First-principles data

Task: estimate the HSE result for a neutral Pd-on-Ge antisite in Sr2Pd3Ge [R-3m] (24-atom cell).
Answer: density of states within about 0.4 eV of the Fermi level 0.269 states/eV per atom

Q: What does r²SCAN give for a neutral Zn-on-Sc antisite (site 3 of 3) in Sc₆ZnGeN₈ [P-42m] (32-atom host supercell, chemical potentials taken from the elemental phases)?
A: The formation energy is 5.17 eV.

Task: estimate the GW (G₀W₀@PBEsol) result for the (110) surface of B2CS [I-42d] (5.8 Å film).
Answer: calculated band gap 2.21 eV

Q: What does r²SCAN give for Ru2GeSi [P21]?
A: The formation energy is -0.45 eV per atom.

Q: What does r²SCAN+rVV10 give for Cr incorporated on the Cu sublattice in RaCuB₂O₅ [C2] (1/6 substitution)?
A: The net spin moment of the cell is 9 μB and the largest spin moment on one atom is 3.138 μB.

Task: estimate the EAM (force field) result for the (11-20) surface of W2Al [P-3m1] (8.9 Å film).
Answer: surface energy 1.73 J/m²

Task: estimate the r²SCAN result for the (10-10) surface of MgS [P63mc] (3.5 Å film).
Answer: mean distance to the nearest neighbour 2.273 Å, distance between the film's outermost nuclei 5.531 Å and shortest distance between two atoms 2.201 Å

Q: What does PBEsol+DMFT give for TiPd₇Cu₄ [P-3m1]?
A: The calculated band gap is 0.00 eV.

Task: estimate the PBEsol+DMFT result for a neutral H monovacancy (site 2 of 2) in CsH₄MnO₂F₄ [C2/c] (24 atoms/cell).
Answer: largest lasting moment of a d shell in the paramagnet 3.903 μB and largest instantaneous moment of a d shell 3.958 μB

Q: What does HSEsol give for the Mg₃SeTe₂ (010) surface [Cc] (film thickness 6.7 Å)?
A: The calculated smallest direct gap is 3.089 eV.

Task: estimate the r²SCAN result for TaWNb₂Si₄P₄ [I4mm].
Answer: density 7.306 g/cm³, mean distance to the nearest neighbour 2.541 Å, lattice constant a 4.833 Å, lattice constant c 15.31 Å, mean distance from Ta to its 9 nearest neighbours 2.624 Å and mean distance from W to its 9 nearest neighbours 2.614 Å

Q: What does HSE give for CuPdAu₇ [P312]?
A: The density of states within about 0.4 eV of the Fermi level is 0.237 states/eV per atom.